Calculated properties

crystal & space group & case & theory & remark & result \\
\hline
reaction Co(iPr-amd)2* → Co(CH3CH(CH3)NC(CH2)NCH(CH3)CH3)(iPr-amd)* + H* on Co/Si-terminated CoSi2(110) & - & iPr-amd: N,N'-diisopropylacetamidinate & harmonic transition-state theory on rev-vdW-DF2 & this method missed its lab check on barriers; the barrier may be far too high, as the path may not begin at the reactant's lowest pose & log10 of the forward rate constant in s⁻¹ (200 °C) 7.1; log10 of the forward rate constant in s⁻¹ (300 °C) 8.0; log10 of the forward rate constant in s⁻¹ (400 °C) 8.5; log10 of the backward rate constant in s⁻¹ (300 °C, per site at unit coverages) 5.2; log10 of the reaction probability per collision from the gas (300 °C) 0.0 \\
amorphous 2:1:2 indium-gallium-zinc oxide & - & In atom (bonded to 6 O at 2.04 to 2.33 Å), pristine, quenched model 5 & LAK on r2SCAN geometries & such values missed their lab check, which had only other elements; a learned potential made the glass & quadrupole coupling C_Q of ¹¹⁵In 168 MHz \\
initial complex of TaH(CH$_{3}$O)$_{4}$ with AlH$_{3}$ on the gas-phase ligand-exchange pathway to TaH$_{2}$(CH$_{3}$O)$_{3}$ + AlH$_{2}$(CH$_{3}$O) & - & singlet spin state & ωB97X-D3(BJ) & - & entropy at 298 K and 1 bar relative to the separated reactants -157.7 J/(mol K); Ta-Al distance (additional bond between the two reactants) 2.85 Å; Ta-Al Mayer bond order (additional bond between the two reactants) 0.37; H-Al distance (additional bond between the two reactants) 1.68 Å; H-Al Mayer bond order (additional bond between the two reactants) 0.56; total Hirshfeld charge on the first reactant's atoms 0.13 e \\
ordered Hf$_{0.5}$Zr$_{0.5}$O$_{2}$ & No. 7 & pair made of F on the O site and F on the O site, polar orthorhombic phase with Hf and Zr ordered in alternate (001) planes, defect charge +1, S = 1/2, on the O site having 1 Hf + 2 Zr neighbours at a mean 2.11 Å and the O site having 2 Hf + 1 Zr neighbours at a mean 2.11 Å, roughly C1 symmetry & DD-PBE0 on HSE06 geometries & this charge is never the stable one & net spin on all the F atoms 0.04 electrons; net spin on all the Hf atoms 0.10 electrons; net spin on all the O atoms 0.26 electrons; net spin on all the Zr atoms 0.60 electrons \\
bare InP(110) & - & Cl atom (bonded to In of the surface) of reacted SiCl4 (split into Cl3Si (on P) and Cl (on In)), coverage 0.68 per nm² & HSE06 ΔSCF on r2SCAN+rVV10 geometries & not checked against measurements; other products may be lower & core-level Cl 2p3/2 binding-energy shift (relative to Cl bonded to Si in gaseous SiCl4) -4.22 eV \\
interstitial F near the Si(001)/Si$_{4}$O$_{5}$N$_{2}$ interface & - & host a-Si$_{4}$O$_{5}$N$_{2}$, depth from interface 2: 0.6 Å, bonded neighbors: 1 Si at q = +1, 1 Si at q = -1 & HSE & one site in one model; shallow levels aren't counted; includes a wider rearrangement of the stack; its rebonding leaves an atom further out short of a bond & stable charge with the Fermi level at the VBM of Si 1 e; stable charge with the Fermi level at the CBM of Si 0.00 e \\
AlF$_{2}$/Ni$_{2}$Al$_{3}$(10$\bar{1}$1) (Al-terminated) & - & - & rev-vdW-DF2 & - & net Bader charge on the adsorbate -0.84 e; work function change on adsorption (one adsorbate per 1.21 nm²) 0.76 eV; highest harmonic wavenumber of the adsorbate 793 cm-1 \\
MoSi2 & I4/mmm & Co on Mo's site & r²SCAN & - & Bader charge of Co -0.03 e; magnetic moment of Co 1.38 μB; relaxation volume -3.1 Å³; shortest Co-Si distance 2.58 Å; shortest Co-Mo distance 3.19 Å \\